DFT results

## Al6Ga2Co (space group P-62m, #189), (10-10) facet, 11.8 Å film
PET-OMat-S (machine-learned potential) results
surface energy: 0.83 J/m2

## Ir2V (space group I41/amd, #141), (101) facet, 7.4 Å film
vdW-DF2 results
density of states within about 0.2 eV of the Fermi level: 0.971 states/eV per atom
largest spin moment on one atom: 0.000 μB